Computed values

At the DFT-PBEsol level, KIrF6 in R-3m shows a second-order elastic constant C44 of 5.13 GPa, a VRH Poisson's ratio of 0.340, a longitudinal sound velocity vl (polycrystalline) of 2.322 km/s, a polycrystalline transverse sound velocity of 1.143 km/s and an elastic Debye temperature θD of 153.6 K.
According to DFT-PBEsol, In substituting for Ti in a sheet of TiPtSe4 (1 in 6) has an E_vac − EF of 5.34 eV.